Calculated properties

With r2SCAN, we obtain for tetragonal GaZnCu2Ni (No. 107) a net magnetic moment of 0.00 μB per atom.
With r2SCAN+rVV10, we obtain for rhombohedral ordered Ga0.2Al0.8As (No. 160) a density of 4.04 g/cm³, an energy above competing phases of 3 meV/atom and a cohesive energy of 3.90 eV/atom.
Calculations on hexagonal Zr5Si3B (No. 193) with a learned potential, harmonic, on a structure that the potential relaxed and DFT didn't yield a lowest optical phonon at Γ (negative if imaginary) by a learned potential of 88 cm⁻¹, a highest phonon at Γ without the LO shift by a learned potential of 540 cm⁻¹, a lowest phonon among the waves that double the cell (negative if imaginary) by a learned potential of 81 cm⁻¹, a most imaginary phonon (negative, or 0 if there is none) by a learned potential of 0 cm⁻¹, a top of the phonon spectrum by a learned potential of 540 cm⁻¹ and a mean phonon frequency by a learned potential of 247 cm⁻¹.
Calculations on cubic PbS2 (No. 205) with r2SCAN+rVV10 yield a theoretical least direct gap of 1.32 eV.